{"formula": "the reaction Ir(cod)(Cp)* + O* → Ir(cod)* + cyclo[CH(O)CHCHCHCH]* on Ir(111)", "case": "cod: 1,5-cyclooctadiene", "xc": "optB88-vdW//rev-vdW-DF2", "remark": "this method puts whole depositions too far uphill", "energy change of the surface reaction, each species adsorbed on its own [eV]": -2.39}
{"formula": "conversion of surface-bound cyclo[CCHCHCHCH] to cyclo[CCCHCHCH] by O adatoms, with OH* as co-product, on Ru(10-11)", "xc": "RPBE//rev-vdW-DF2", "remark": "not checked against measurements", "energy change of the surface reaction, each species adsorbed on its own [eV]": 0.52}
{"formula": "the reaction CH3CH2CH3* → CH3CHCH3* + H* on Si/Ti-terminated C54-TiSi2(131) (axes a < b < c)", "xc": "r2SCAN+rVV10//rev-vdW-DF2", "remark": "not checked against measurements", "energy change of the surface reaction, each species adsorbed on its own [eV]": 0.27}
{"formula": "the reaction CH3C(O)CHCCH2* → CH3CCHCCH2* + O* on Si-terminated PtSi(011) (axes b < a < c)", "xc": "rev-vdW-DF2", "remark": "not checked against measurements; the surface itself rearranges", "energy change of the surface reaction, each species adsorbed on its own [eV]": -0.09}
{"formula": "Cu (111), bare", "case": "reaction Hf(OiPr)4 → C12H27HfO4* + H* (by C-H scission; Hf(OiPr)4 = tetraisopropoxohafnium) at a full inhibitor layer of butanethiol (bound by BuSH → C4H9S* + ½ H2; 6.1 per nm²), less one molecule per cell,, surface cell area 1.48 nm²", "xc": "rev-vdW-DF2//r2SCAN+rVV10", "remark": "not checked against measurements; a surface atom is drawn up, over an unknown barrier", "reaction energy from the separated reactants to the adsorbed products [eV]": 0.83}
{"formula": "borophosphosilicate glass with a 3:2:14 molar ratio of boron to phosphorus to silicon (model composition Si28B6P4O75)", "case": "reaction B-O + HCl → B-Cl + H-O of one molecule with one B-O bond, B–O scission at a site chosen as representative, 1.35 Å bond, target B bound to 3 O, leaving-group O shared by 1 B and 1 Si with a bridging angle of 142°", "xc": "r2SCAN on r2SCAN+rVV10 geometries", "remark": "the same calculation in r2SCAN+rVV10 missed its lab check on reaction energies; the glass is a bond-switching model", "ΔEr with respect to the isolated gas molecule and the empty glass host (exothermic if < 0) [eV]": 0.77}
{"formula": "H-terminated Si(001)-(2×1) with one subsurface P atom directly below the reaction site", "case": "reaction GeH4(g) + H* → GeH3* + H2(g) (exchange with a surface group; the molecule's Ge atom gives one of its own H atoms to the leaving group, and takes the surface's) at a surface Si atom, 2.36 nm² supercell", "xc": "HSE06-D3(BJ)//r2SCAN+rVV10", "remark": "not checked against measurements; its electronic state is in doubt; other bonds change too; the product isn't quite the equation's", "energy of reaction between isolated reactants and isolated products [eV]": 0.95, "E(adsorbed products) − E(separated reactants), before desorption [eV]": 0.90, "energy required to desorb the gaseous product [eV]": 0.05}
{"formula": "hydroxylated ZrO2(-111) in the monoclinic phase, with 4.5 bridging OH/nm²", "case": "reaction HfCp(OMe)3 → Hf(C5H5)(OMe)2* + OMe* (with one of the surface's OH pulled off it and onto the Hf; HfCp(OMe)3 = (cyclopentadienyl)trimethoxohafnium), surface cell area 1.33 nm²", "xc": "optB88-vdW//r2SCAN+rVV10", "remark": "not checked against measurements; the product is barely a minimum", "reaction energy from the separated reactants to the adsorbed products [eV]": -2.20}
{"formula": "reaction Al(N(CH3)2)2(Cp)* → Al(N(CH3)2)(Cp)* + N(CH3)2* on Al-terminated Al3Ti(110)", "xc": "RPBE//rev-vdW-DF2", "remark": "this method puts whole depositions too far uphill", "energy change of the surface reaction, each species adsorbed on its own [eV]": -0.70}
{"formula": "amorphous SiO2 with 4.1 OH per nm²", "case": "reaction O-H* + (O)2WCl3* → (O)3WCl2* + HCl (later ligand exchange; following O-H* + WCl5 → O-WCl4* + HCl and then O-H* + O-WCl4* → (O)2WCl3* + HCl; the grafted W is bonded to two O of the surface), 1.45 nm² cell", "xc": "rev-vdW-DF2//r2SCAN+rVV10", "remark": "not checked against measurements; one patch of a glass that a learned potential made", "E_rxn to the isolated products, best site sampled [eV]": 0.89}
{"formula": "elementary step SiH4* → SiH3* + H* on Br-covered Mo(110) with 6.2 preadsorbed Br atoms per nm²", "case": "supercell area of 1.12 nm²", "xc": "r2SCAN+rVV10//rev-vdW-DF2", "remark": "not checked against measurements; an adsorbed state may be short-lived; it may split as it lands", "energy change of the surface reaction, each species adsorbed on its own [eV]": -0.83}
{"formula": "amorphous Si3N4 with 4.3 NH2 and 4.3 NH per nm²", "case": "reaction N-H* + MoOF4 → N-MoOF3* + HF at a full inhibitor layer of acetic acid (bound by AcOH + NH2* → C2H3O2* + NH3; 4.3 per nm²), 1.16 nm² cell", "xc": "optB88-vdW//r2SCAN+rVV10", "remark": "not checked against measurements; its edge-sharing tetrahedra may be unusually reactive; one patch of a glass that a learned potential made; the slab has a lower form", "reaction energy from the separated reactants to the adsorbed products [eV]": -0.71, "ΔE, separated reactants → separated products [eV]": -0.13}
{"formula": "Si(100) 2×1 with both atoms of every dimer bearing one Cl", "case": "etch step (*Si)SiCl3 → *SiCl + SiCl2(g) (SiCl2 leaving; once the site has reacted with 2 Cl2), 1.18 nm² supercell", "xc": "ωB97M-V//r2SCAN+rVV10 with a CCSD(T) cluster correction", "remark": "not checked against measurements; includes the strain of a crowded layer", "energy change of the surface reaction up to the adsorbed products, without desorption [eV]": 0.73}
{"formula": "non-crystalline HfO2 with 6.7 surface OH groups per square nanometer", "case": "reaction O-H* + Ru(tmm)(CO)3 → O-Ru(CO)3(tmm·H)* (Ru(tmm)(CO)3 = tricarbonyl(trimethylenemethane)ruthenium) at a full inhibitor layer of acetylacetone (enol) (bound by Hacac + OH* → C5H7O2* + H2O; 3.3 per nm²), less one molecule per cell,, surface cell area 1.19 nm²", "xc": "rev-vdW-DF2//r2SCAN+rVV10", "remark": "not checked against measurements; one patch of a glass that a learned potential made", "reaction energy from the separated reactants to the adsorbed products [eV]": 1.10}
{"formula": "W (110), bare", "case": "reaction Hf(NMe2)4 → Hf(NMe2)3* + NMe2* (Hf(NMe2)4 = tetrakis(dimethylamido)hafnium) at a full inhibitor layer of ethanethiol (bound by EtSH → C2H5S* + ½ H2; 6.1 per nm²), less one molecule per cell,, surface cell area 1.48 nm²", "xc": "r2SCAN+rVV10", "remark": "not checked against measurements", "reaction energy from the separated reactants to the adsorbed products [eV]": 0.58}
{"formula": "Rh(111) with 4.0 F/nm² on the terrace", "case": "etch step *RhF2 + *F → RhF3(g) (the Rh is an adatom, and takes F from the terrace), 0.99 nm² supercell", "xc": "RPBE//r2SCAN+rVV10", "remark": "not checked against measurements; its electronic state is in doubt; r2SCAN+rVV10's magnetism here may be an artefact; the open-shell product is less sure", "ΔE to the separated products [eV]": 2.19, "E_des(product) [eV]": 1.80, "product desorption energy from the most stable adsorption geometry found [eV]": 2.29}